Simulation summary

Within r²SCAN with spin–orbit coupling, Co3Ga (#139) is found to have a magnetocrystalline anisotropy coefficient of -0.17 MJ/m³ and a magneto-crystalline anisotropy energy E_MCA of -0.016 meV per magnetic atom.
Within r²SCAN, RbBe2F5 (C2) (at 300 K) is found to have a 50% thermal conductivity accumulation frequency of 75 cm-1.
ZnInAlTeSe3 (P1) was studied in r²SCAN+rVV10, where its rms displacement of Al along the a axis at 298 K equals 0.105 angstrom, its rms displacement u_rms of Al along [010] at T = 298 K equals 0.106 angstrom, its square root of the c-axis mean-square displacement (MSD) of Al at 298 K equals 0.105 angstrom, its rms displacement of Te along the a axis at 298 K equals 0.104 angstrom, its rms displacement u_rms of Te along [010] at T = 298 K equals 0.106 angstrom and its square root of the c-axis mean-square displacement (MSD) of Te at 298 K equals 0.109 angstrom.
Mn2HfSe4 (#91) was studied in r²SCAN, where its MFA critical temperature Tc equals 225 K and its θCW equals -334 K.
Within r²SCAN, CrNiPd4 (#12) is found to have a mean net atomic charge of Cr from Bader analysis of 1.01 e, a mean net atomic charge of Ni from Bader analysis of 0.28 e and a mean net atomic charge of Pd from Bader analysis of -0.32 e.
Electrons in HfGeTe (P4/nmm) was studied in HSE06 with spin–orbit coupling, where its absolute Seebeck coefficient S(T = 900 K) at doping level N = 1e+18 cm⁻³ equals 4 uV/K, its absolute Seebeck coefficient S(T = 900 K) at doping level N = 1e+19 cm⁻³ equals 4 uV/K and its absolute Seebeck coefficient S(T = 900 K) at doping level N = 1e+20 cm⁻³ equals 4 uV/K.
Within r²SCAN, the Mössbauer signal from 197Au nuclei in BaAuSn2 (#15) is found to have a quadrupolar splitting for Au of 1.20 mm/s, a main component Vzz of the EFG tensor at Au of 10.8 ×10²¹ V/m² and an asymmetry parameter of the electric field gradient at Au of 0.54.
RhPt2Zn8 (Immm) was studied in r²SCAN, where its asymmetry parameter of the electric field gradient at Rh equals 0.00, its main component Vzz of the EFG tensor at Pt equals 13.9 ×10²¹ V/m² and its asymmetry parameter of the electric field gradient at Pt equals 0.13.
Mn3CrP6Te2O24 (#1) was studied in r²SCAN+U, where its valence-band separation Ev1 − Ev2 within the VBM spin channel equals 0.27 eV.
a Pd(111) coating on α-silicon nitride-type Si3N4(10−10) was studied in r²SCAN+rVV10 with HSE06 band edges, where its Schottky barrier to the conduction band equals 4.52 eV.
a-Al0.8In0.2O1.5 deposited on GaN was studied in r²SCAN (remark: a learned potential made the glass), where its insulator density equals 3.860 g/cm3 and its high-frequency dielectric constant of the insulator equals 2.998.
the Ti2CCl2–1L-Bi2Se3 interface was studied in r²SCAN+rVV10 with HSE06 band edges (remark: this method failed a lab check: a barrier's change between two contacts, against spectra), where its Schottky barrier to the conduction band equals -0.722 eV.
Sc4PtAg3 (P4/mmm) was studied in r²SCAN, where its main component Vzz of the EFG tensor at Pt equals -4.94 ×10²¹ V/m² and its asymmetry parameter of the electric field gradient at Pt equals 0.00.
Within HSE06 with spin–orbit coupling, electrons in CaRhIn4 (Pmma) is found to have an absolute Seebeck coefficient S(T = 900 K) at doping level N = 1e+18 cm⁻³ of 4 uV/K, an absolute Seebeck coefficient S(T = 900 K) at doping level N = 1e+19 cm⁻³ of 4 uV/K, an absolute Seebeck coefficient S(T = 900 K) at doping level N = 1e+20 cm⁻³ of 4 uV/K and an absolute Seebeck coefficient S(T = 900 K) at doping level N = 1e+21 cm⁻³ of 4 uV/K.
Within r²SCAN, SrIrAl2 (R3m) is found to have an Ir quadrupolar coupling magnitude of 479 MHz and a highest-frequency Ir NQR line of 240 MHz.
Sr6CuZn (#38) was studied in r²SCAN, where its Zn quadrupolar coupling magnitude equals 13.7 MHz and its highest-frequency Zn NQR line equals 3.87 MHz.
The Mössbauer signal from 193Ir nuclei in BaIr4In2Ge4 (#121) was studied in r²SCAN, where its quadrupolar splitting for Ir equals -2.49 mm/s, its main component Vzz of the EFG tensor at Ir equals -16.1 ×10²¹ V/m² and its asymmetry parameter of the electric field gradient at Ir equals 0.16.
Within r²SCAN, Cu3Au3Ga2 (#155) is found to have a main component Vzz of the EFG tensor at Au of -19.4 ×10²¹ V/m² and an asymmetry parameter of the electric field gradient at Au of 0.25.
Ni12IrZn3 (#123) was studied in r²SCAN, where its main component Vzz of the EFG tensor at Ir equals -2.88 ×10²¹ V/m², its asymmetry parameter of the electric field gradient at Ir equals 0.00, its Ir quadrupolar coupling magnitude equals 56.9 MHz and its highest-frequency Ir NQR line equals 28.5 MHz.
Within r²SCAN, CeIrPtSi2 (#129) is found to have a main component Vzz of the EFG tensor at Ir of -6.33 ×10²¹ V/m², an asymmetry parameter of the electric field gradient at Ir of 0.04, an Ir quadrupolar coupling magnitude of 125 MHz and a highest-frequency Ir NQR line of 62.4 MHz.
Within r²SCAN with spin–orbit coupling, electron carriers in Cu2Te2Se5 (#12) (remark: The undoped crystal's own electrons and holes change the coefficient by 10 μV/K or more up to 10²⁰ per cm³ at 300 K, up to 10²¹ at 600 K and up to 10²¹ at 900 K, and the second set's often at heavier doping and lower temperature too. Those values, of which some even have their sign reversed, hang on the overlap, and on giving electrons and holes the same relaxation time. r2SCAN can close a real gap) is found to have an absolute Seebeck coefficient S(T = 600 K) at doping level N = 1e+18 cm⁻³ of 13 uV/K, an absolute Seebeck coefficient S(T = 600 K) at doping level N = 1e+19 cm⁻³ of 12 uV/K and an absolute Seebeck coefficient S(T = 600 K) at doping level N = 1e+20 cm⁻³ of 3 uV/K.
Within r²SCAN, BaAg3Au (#107) is found to have a main component Vzz of the EFG tensor at Au of -22.8 ×10²¹ V/m² and an asymmetry parameter of the electric field gradient at Au of 0.00.
Within r²SCAN+rVV10, the Mössbauer signal from 197Au nuclei in K5AuO2I2 (#55) is found to have a quadrupolar splitting for Au of -5.85 mm/s, a main component Vzz of the EFG tensor at Au of -55.0 ×10²¹ V/m² and an asymmetry parameter of the electric field gradient at Au of 0.12.
Interstitial Co in amorphous ZrO2 was studied in HSE (remark: this method failed its lab check; a learned potential made the glass), where its σ of ε(+4/+3) − E_VBM over sites equals 0.46 eV and its σ of ε(+4/+2) − E_VBM over sites equals 0.14 eV.